Calculated properties

Compound, System, Method, Remark, Total electron ionization cross section at 50 eV [Å²], Total electron ionization cross section at 70 eV [Å²], Total electron ionization cross section at 100 eV [Å²], Total electron ionization cross section at 200 eV [Å²], Total electron ionization cross section at 500 eV [Å²], Total electron ionization cross section at 1000 eV [Å²]
gaseous GaH(NEtMe), name: (ethylmethylamido)hydridogallium, binary-encounter-Bethe (BEB) theory on G0W0 levels//ωB97X-D3(BJ), not checked against measurements, 14.6, 15.4, 14.9, 11.9, 7.19, 4.45
gaseous Mn(iPr-amd)2, "name: bis(N,N'-diisopropylacetamidinato)manganese", binary-encounter-Bethe (BEB) theory on G0W0 levels//ωB97X-D3(BJ), not checked against measurements, 56.7, 60.0, 58.5, 46.7, 27.6, 16.8
gaseous Sn(Me-amd)2, "name: bis(N,N'-dimethylacetamidinato)tin", binary-encounter-Bethe (BEB) theory on G0W0 levels//ωB97X-D3(BJ), not checked against measurements, 35.9, 37.5, 36.1, 28.2, 16.4, 9.89
gaseous Rh(NH3), name: amminerhodium, binary-encounter-Bethe (BEB) theory on Hartree-Fock orbitals with an ωB97M-V threshold, not checked against measurements, 11.0, 11.3, 10.9, 8.77, 5.23, 3.19
gaseous Fe(C4H6), name: (butadiene)iron, binary-encounter-Bethe (BEB) theory on G0W0 levels//ωB97X-D3(BJ), not checked against measurements, 14.2, 15.0, 14.8, 12.1, 7.43, 4.60
gaseous Sn(SH), name: (sulfanyl)tin, binary-encounter-Bethe (BEB) theory on G0W0 levels//ωB97X-D3(BJ), not checked against measurements, 9.69, 9.32, 8.36, 5.92, 3.19, 1.86
gaseous Al(acac)2, name: bis(acetylacetonato)aluminium, binary-encounter-Bethe (BEB) theory on G0W0 levels//ωB97X-D3(BJ), not checked against measurements, 32.6, 34.9, 34.3, 27.6, 16.4, 10.0
gaseous GaMe(AsH3), name: (arsine)(methyl)gallium, binary-encounter-Bethe (BEB) theory on G0W0 levels//ωB97X-D3(BJ), not checked against measurements, 12.6, 12.8, 12.0, 9.21, 5.42, 3.34
gaseous Ta(OEt)2, name: diethoxotantalum, binary-encounter-Bethe (BEB) theory on G0W0 levels//ωB97X-D3(BJ), not checked against measurements; a ground state's spin is unsure, 20.9, 21.8, 21.1, 16.7, 9.84, 5.97
gaseous Mg(NH2)(NEt2), name: amido(diethylamido)magnesium, binary-encounter-Bethe (BEB) theory on G0W0 levels//ωB97X-D3(BJ), not checked against measurements, 19.8, 20.7, 19.9, 15.5, 8.96, 5.39
gaseous InMe(OH), name: hydroxo(methyl)indium, binary-encounter-Bethe (BEB) theory on G0W0 levels//ωB97X-D3(BJ), not checked against measurements, 9.40, 10.0, 9.92, 8.20, 5.04, 3.13
gaseous HfMe3, name: trimethylhafnium, binary-encounter-Bethe (BEB) theory on G0W0 levels//ωB97X-D3(BJ), not checked against measurements, 15.8, 16.1, 15.3, 11.7, 6.70, 4.02
gaseous NiMe2(tmeda), name: dimethyl(tetramethylethylenediamine)nickel, binary-encounter-Bethe (BEB) theory on G0W0 levels//ωB97X-D3(BJ), not checked against measurements, 33.2, 35.4, 35.0, 28.7, 17.6, 10.9
gaseous Ru(EtCp)Me(CO), name: carbonyl(ethylcyclopentadienyl)(methyl)ruthenium, binary-encounter-Bethe (BEB) theory on G0W0 levels//ωB97X-D3(BJ), not checked against measurements, 29.7, 31.3, 30.4, 24.2, 14.3, 8.67
gaseous Cu(MeCp)2, name: bis(methylcyclopentadienyl)copper, binary-encounter-Bethe (BEB) theory on G0W0 levels//ωB97X-D3(BJ), not checked against measurements, 31.4, 33.5, 33.0, 27.0, 16.5, 10.2
gaseous Os(OH)3, name: trihydroxoosmium, binary-encounter-Bethe (BEB) theory on G0W0 levels//ωB97X-D3(BJ), not checked against measurements, 12.1, 12.9, 12.8, 10.6, 6.51, 4.01
gaseous MoCp2Br2, name: dibromobis(cyclopentadienyl)molybdenum, binary-encounter-Bethe (BEB) theory on G0W0 levels//ωB97X-D3(BJ), not checked against measurements, 39.1, 40.1, 38.0, 29.2, 16.8, 10.1
gaseous GeMe2(vinyl), name: dimethyl(vinyl)germanium, binary-encounter-Bethe (BEB) theory on G0W0 levels//ωB97X-D3(BJ), not checked against measurements, 15.5, 15.9, 15.1, 11.5, 6.56, 3.93
gaseous W(PF3), name: (trifluorophosphine)tungsten, binary-encounter-Bethe (BEB) theory on G0W0 levels//ωB97X-D3(BJ), not checked against measurements; a ground state's spin is unsure, 13.1, 13.8, 13.6, 11.2, 6.83, 4.21